Computed values

W5GeSi9 in I4mm
functional: PBEsol
bulk modulus: 228 GPa

Pd2Ca4N in I4/mmm
functional: PBEsol
bulk modulus: 52 GPa

Cu2NiBa in R-3m
functional: PET-OMat-S (machine-learned potential)
bulk modulus: 54 GPa

ZnNiAs in P4/nmm
functional: SevenNet-l3i5 (machine-learned potential)
bulk modulus: 96 GPa

Zn4CdS5 in Imm2
functional: PBEsol
bulk modulus: 75 GPa

BiSn3In4Au4 in Pm
functional: PET-MAD-S 1.6 (machine-learned potential)
bulk modulus: 63 GPa

WCrMg6N8 in Cm
functional: PET-OMat-S+D3(BJ) (machine-learned potential)
bulk modulus: 121 GPa

ZrCu6Ga6 in Immm
functional: MACE-MPA-0 (machine-learned potential)
bulk modulus: 108 GPa